Mn3CuO4 (R-3m); PW91; density of states within about 0.2 eV of the Fermi level 0.481 states/eV per atom; spin polarisation near the Fermi level 54.08 %; largest spin moment on one atom 3.944 μB
NdIr₃B₂ (#191), ε_[112̄0] = +1.2%, uniaxial; DFT (LDA); density of states within about 0.2 eV of the Fermi level 1.921 states/eV per atom; spin polarisation near the Fermi level 92.09 %; largest spin moment on one atom 3.271 μB